Computed values

SrHfVO5 (space group C2/c) by HSE06 -> calculated band gap 2.4 eV
triclinic VO(SeO₃)·H₂O (space group P-1) by HSE06 -> calculated band gap 3.7 eV
orthorhombic intermetallic CaPdGa₄ (space group Pmma) by r2SCAN -> calculated band gap 0.0 eV
monoclinic cesium magnesium telluride (Cs₂Mg₂Te₃) (space group C2/m) by r2SCAN+rVV10 -> calculated band gap 2.2 eV
orthorhombic lanthanum silver telluride (LaAgTe₂) (space group Amm2) by HSE06 -> calculated band gap 0.6 eV
MgIn3Bi (space group P-1) by r2SCAN+rVV10 -> calculated band gap 0.0 eV
triclinic C₁₁H₁₆ClNO₂ (space group P-1) by r2SCAN+rVV10 -> calculated band gap 3.5 eV
monoclinic lithium silver uranium chloride (LiAg₂UCl₈) (space group P2/m) by HSE06 -> calculated band gap 1.8 eV